DFT results

DFT-HSE06 run on stannite-type Cu₂ZnGeS₄, point defect In_Ge, substitution level 1/5 finished: theoretical largest eigenvalue gap in the neighborhood of the Fermi level = 1.615 eV, theoretical energy of the lowest unoccupied state relative to the highest occupied state = 0.000 eV; vs measured: undoped Cu2ZnGeS4 (stannite, I-42m): band gap = 2.25 eV (300 K, direct)
DFT-HSE06 run on Ti₂CrTa₃C₆ (C2/m, #12), neutral point defect V_Ta (site 1 of 2), periodic cell with 24 atoms finished: mean density of states in a window of roughly ±0.4 eV centred on E_F = 0.193 states/eV per atom, near-E_F spin polarization = 24.02 %, net spin magnetic moment per cell = 3.692 μB, highest spin moment of any atom = 2.068 μB